Computed values

With hybrid DFT (HSE06), we obtain for the point defect Sn_{Hf} in baddeleyite-type hafnium oxide (charge +1, spin 1/2, about C1 symmetry, nucleus: O with 1 Sn at 2.03 Å and 2 Hf at 2.05 to 2.15 Å, 2.73 Å from the atom with the most spin) a p-projected spin magnetization within the atom's PAW sphere of 0.021 electrons.

With hybrid DFT (HSE06), we obtain for the H_{i}-P_{Si} associate in beta-silicon nitride (space group P63/m, #176) (charge -1, spin 1/2, about C1 symmetry, nucleus: N with 2 Si at 1.74 Å and 1 P at 1.76 Å, 1.76 Å from the atom with the most spin) (remark: this charge is never the stable one) a p-projected spin magnetization within the atom's PAW sphere of 0.025 electrons.

Calculations on the N_{O}-N_{O} associate in α-quartz silica (charge +1, spin 1/2, about C1 symmetry, nucleus: N with 1 N at 1.38 Å and 2 Si at 1.85 to 1.86 Å, part of the defect, 1.38 Å from the atom with the most spin) with hybrid DFT (HSE06) yield a p-projected spin magnetization within the atom's PAW sphere of 0.301 electrons.

Calculations on the point defect V_{O} in theta-alumina (charge +1, spin 1/2, on the O site with 3 Al at a mean 1.83 Å, about Cs symmetry, nucleus: O with 4 Al at 1.77 to 1.99 Å, 1.77 Å from the atom with the most spin) with hybrid DFT (HSE06) (remark: this charge is never the stable one) yield a p-projected spin magnetization within the atom's PAW sphere of 0.013 electrons.

With hybrid DFT (HSE06), we obtain for the H_{i}-B_{Si} associate in sinoite (disilicon dinitride oxide) (charge +1, spin 1/2, about C1 symmetry, nucleus: N with 1 B at 1.64 Å and 2 Si at 1.80 to 1.82 Å, with the most spin) a p-projected spin magnetization within the atom's PAW sphere of 0.503 electrons.

Calculations on a vacancy of O next to a vacancy of Zn in wurtzite ZnO (space group P63mc) (charge +2, spin 1, about Cs symmetry, nucleus: O with 3 Zn at 1.90 to 1.91 Å, 3.38 Å from the atom with the most spin) with hybrid DFT (HSE06) yield a p-projected spin magnetization within the atom's PAW sphere of 0.062 electrons.